{"compound": "a-La2Si2O7", "system": "reaction La-O + NH3 → La-NH2 + H-O of one molecule with one La-O bond, representative site with a 2.64 Å La–O bond, target La bound to 8 O, leaving O bound to 1 Si and 3 La inclined at 94°, 98° and 113° to the bond, pristine site without the molecule", "method": "r2SCAN+rVV10", "remark": "a learned potential made the glass", "atoms-in-molecules (AIM) charge on the La undergoing attack [e]": 2.22, "atoms-in-molecules (AIM) net charge of the leaving oxygen [e]": -1.56}
{"compound": "a-La2O3", "system": "reaction La-O + H2 → La-H + H-O of one molecule with one La-O bond, transition-state structure, one representative bond of initial length 2.41 Å between the attacked La (bound to 7 O) and the departing O (bound to 3 La, at 104° and 122° to the bond)", "method": "r2SCAN+rVV10", "remark": "a learned potential made the glass; other bonds change too; the attacked bond doesn't fully break; the product is barely a minimum", "atoms-in-molecules (AIM) charge on the La undergoing attack [e]": 2.10, "atoms-in-molecules (AIM) net charge of the leaving oxygen [e]": -1.34, "q_Bader(attacking H of the molecule) [e]": -0.49, "net atomic charge of the transferred H from Bader analysis [e]": 0.38}